Calculated properties

Formula & Space group & System & Method & E(ε) − E(0) [meV atom⁻¹] & Uniaxial tensile stress (negative in compression) [GPa] \\
\hline
CdLi$_2$P$_2$Zn & P$\bar{4}$m2, #115 & uniaxial strain ε = -1% along [100] & CHGNet 0.3.0 (machine-learned potential) & 0.148 & -0.274 \\